DFT results

Crystal  Space group  Case  Functional  Remark  Result
Au$_{2}$CaSiSe$_{4}$  I222, #23  -  DFT-PBEsol  doubtful: it relaxed to a cell whose proportions differ from the given one's by over 8%  hole conductivity effective mass (directional harmonic mean) 0.508 m₀
pyrite-type GeN2  Pa-3  -3% uniaxial strain along [111]  DFT-PBEsol  doubtful  hole conductivity effective mass (directional harmonic mean) 0.488 m₀
Al3B2P3As2  R3m  -  DFT-PBEsol  -  hole conductivity effective mass (directional harmonic mean) 0.340 m₀
SiCl$_{2}$F$_{3}$I  Cmce, #64  at 0.5 GPa  N12  -  hole conductivity effective mass (directional harmonic mean) 1.407 m₀
Ba3SrGe2O6  P-3m1  +2% biaxial strain in the (10-10) plane  rev-vdW-DF2  -  hole conductivity effective mass (directional harmonic mean) 0.922 m₀
C$_{6}$H$_{6}$N$_{2}$O$_{2}$Te  P-1, #2  at 2 GPa  rVV10  doubtful  hole conductivity effective mass (directional harmonic mean) 1.844 m₀
AgF$_{2}$H  R-3m, #166  -  DFT-PBEsol  doubtful  hole conductivity effective mass (directional harmonic mean) 5.093 m₀
selenium(IV) oxide (SeO$_{2}$)  P2$_{1}$2$_{1}$2$_{1}$, #19  -  rev-vdW-DF2  -  hole conductivity effective mass (directional harmonic mean) 4.107 m₀
CdHgSe8Si2Tl4  P-42m  lattice parameters set to Tl4CdHgSi2Te8 values  MVS  -  hole conductivity effective mass (directional harmonic mean) 1.017 m₀; median optical excitation energy 4.984 eV
CuKRbAs  P2$_{1}$/m, #11  -  DFT-PBEsol  doubtful  hole conductivity effective mass (directional harmonic mean) 2.130 m₀
CaK2Se2  P-3m1  -  DFT (LDA)  doubtful  hole conductivity effective mass (directional harmonic mean) 2.228 m₀
AlSc$_{2}$YN$_{4}$  C2/m, #12  +2% biaxial strain in the (010) plane  DFT-PBEsol  -  hole conductivity effective mass (directional harmonic mean) 0.393 m₀; strain energy E$_{s}$ 11.62 meV per atom; average in-plane stress (tensile positive) 8.125 GPa
PtBaTeO$_{6}$  P312, #149  -  rMGGAC  doubtful  hole conductivity effective mass (directional harmonic mean) 5.210 m₀
BiYCs$_{2}$S$_{4}$  P2/m, #10  -  mBJ  -  hole conductivity effective mass (directional harmonic mean) 0.631 m₀
V$_{2}$OH$_{2}$F$_{2}$  C2/c, #15  +1.2% shear strain between [010] and [001]  DFT (r2SCAN)  doubtful  hole conductivity effective mass (directional harmonic mean) 3.870 m₀
Ba2P2O7  C2/m  -  DFT (r2SCAN)  doubtful  hole conductivity effective mass (directional harmonic mean) 2.877 m₀